Simulation summary

BaYPt2P2 [P-3m1], (11-20) surface, 10.3 Å film by r²SCAN → work function 3.53 eV
Mo<sub>2</sub>Pd<sub>6</sub>Pt (100) surface [C2/m], 11.0 Å thick film by r²SCAN → work function 4.44 eV
Pd<sub>3</sub>Rh<sub>2</sub> (0001) surface [R-3m], 11.1 Å thick film by optB88-vdW → work function 5.61 eV
Ba<sub>3</sub>CuPd<sub>3</sub>, (001) surface slab, slab thickness of about 15 Å, surface indexed in the ordered cell by r²SCAN → work function 2.37 eV
PdTi (110) surface [P4/mmm], 15.8 Å thick film by HISS → work function 3.91 eV
HfTi2N2 [Immm], (010) surface, 8.2 Å film by HSE → work function 3.05 eV
Ti3TaMn2, (101) film, about 11 Å thick (on the ordered crystal's own axes) by DFT-LDA → work function 3.45 eV
AlMg<sub>5</sub>Pt<sub>6</sub> (001) surface [Immm], 12.4 Å thick film by HSE → work function 4.09 eV